Computed values

| formula | space group | system | theory | remark | result |
|---|---|---|---|---|---|
| α-SnO | - | atomically thin sheet, 2 monolayers | PBE+D3(BJ) | - | average distance from each atom to its closest neighbor 2.246 Å; thickness d from the bottommost to the topmost atom 7.176 Å; mean interlayer spacing ⟨d⟩ 4.823 Å |
| MgZr₂TiBi₂ | Immm | - | PET-OMat-S (machine-learned potential) | - | average volume per atom 23.0 Å³ per atom |
| VSnS₃Se | P2₁/m | atomically thin sheet, 2 monolayers | PBE+D3(BJ) | - | calculated Eg 0.00 eV |
| ordered Ga₀.₅Al₀.₅N | - | slab cut parallel to the (100) plane, film thickness ca. 10 Å, Miller–Bravais indices {11-20} in the hexagonal parent, In substitution at the outermost Al positions | PBE | - | average distance from each atom to its closest neighbor 1.915 Å; thickness d from the bottommost to the topmost atom 8.304 Å; substituent–host NN distance in the slab 2.104 Å |
| chalcopyrite AgGaTe₂ | - | Ti_Ga defect, substitution level 1/8 | LDA | doubtful: it includes the strain energy of another functional's geometry | substitutional energy 0.18 eV |
| MoP | P6₃/mmc | - | LDA | - | mean density of states in a window of roughly ±0.4 eV centred on EF 0.415 states/eV per atom |
| GeBi₂Te₄ | R3m | atomically thin sheet, 1 layer thick | HSE06 | doubtful | E_vac − E_VBM 5.50 eV |
| LaCoSi | P4/nmm | (100) surface plane, 10.1 Å thick film | PBE | - | surface energy γ 1.12 J/m² |
| InS | P6₃/mmc | atomically thin sheet, 2 monolayers | LDA | - | energy of cleavage 0.18 J/m² |
| SnMoO₅ | Pmc2₁ | - | PBEsol | - | me* 1.41 m0 |
| NbW2MoSe8 | Pmm2 | neutral W vacancy (site 1 of 2), 24-atom cell | PBEsol | - | mean density of states in a window of roughly ±0.4 eV centred on EF 0.606 states/eV per atom |
| PbSn₂O₃ | Pmmn | atomically thin sheet, 2 monolayers | rev-vdW-DF2 | - | energy of cleavage 0.42 J/m² |
| W4Mo | Fmmm | (010) surface, 9.0 Å film | EAM (force field) | - | surface energy γ 2.49 J/m² |
| NaLiTaNbO₆ | C2 | Cuᵢ⁰ defect, pure-element reservoirs, 30-atom supercell | AM05 | doubtful: it includes the strain energy of another functional's geometry | defect formation enthalpy ΔHf 2.82 eV |
| W | Im-3m | - | MS2 | - | mean density of states in a window of roughly ±0.4 eV centred on EF 0.475 states/eV per atom |
| Cs6Cu2SO | P-3m1 | - | PBEsol | - | me* 0.78 m0 |
| SnHgSeTe | Pm | Ga_Hg defect (next to 1 Se and 5 Te), biaxial ε∥ = -1.6% on (100) ≡ {100}_tet, doping level 1/8 | LDA | doubtful | substitutional energy -0.26 eV |
| TaNbN2 | P-3m1 | (10-10) surface, 10.1 Å film | SevenNet-l3i5 (machine-learned potential) | - | surface energy γ 1.33 J/m² |
| GeSiN₂O | P2₁ | - | PBE | - | average volume per atom 13.2 Å³ per atom |
| NbWMo₂S₈ | P3m1 | - | PBE+D3(BJ) | - | lattice constant a 3.187 Å; cell parameter along the c axis 24.01 Å |
| GeS | R3m | (11-20) surface, 15.0 Å film | PBEsol | doubtful: the cells may differ in a second way, such as a distortion that only some of them made, so their differences needn't come from the stated change | surface energy γ 0.33 J/m² |
| Nb₃BC | Pmc2₁ | - | SCAN | - | mean density of states in a window of roughly ±0.4 eV centred on EF 0.326 states/eV per atom |
| MgCuAl2 | Cmcm | (001) surface, 14.1 Å film | PBEsol | - | surface energy γ 1.58 J/m² |
| ordered W₀.₅Mo₀.₅S₂ | Pmmn | atomically thin sheet, 1 layer thick | HSEsol | - | electron affinity 3.88 eV |
| MnFe | P4/mmm | (110) surface plane, 5.1 Å thick film | PBE | doubtful: it includes the strain energy of another functional's geometry | surface energy γ 3.52 J/m² |
| ordered Zr₀.₅Ti₀.₅Si | Pmn2₁ | (100) surface plane, 5.6 Å thick film | LDA | - | vacuum work function 4.13 eV |
| Sb4SeTe5 | P1 | neutral Sb vacancy (site 3 of 4), 30-atom cell, from the pure elements | PBE+D3(BJ) | doubtful | defect formation enthalpy ΔHf 1.46 eV |
| La₈Te | P6̄2m | V_La⁰ defect (12-fold site), 27-atom cell, Te-rich growth conditions | PBEsol | - | defect formation enthalpy ΔHf 1.22 eV |
| RuCuAg | I4mm | Cᵢ⁰ defect, 27-site supercell | PBEsol | - | maximum displacement of a host atom from its unrelaxed position 0.195 Å |
| PdNiGeSi | Pmm2 | (110) surface, 9.3 Å film | PBEsol | - | average distance from each atom to its closest neighbor 2.398 Å; film thickness (nucleus to nucleus) 7.194 Å; closest atom–atom distance 2.335 Å |
| Sn₃S₄Se₂ | Cm | - | PET-OMat-S+D3(BJ) (machine-learned potential) | - | lowest zone-center optical phonon frequency (negative if imaginary) 56.89 cm⁻¹ |
| CeZrO₂S₂ | R3m | atomically thin sheet, 1 layer thick | LDA | - | energy of cleavage 0.17 J/m² |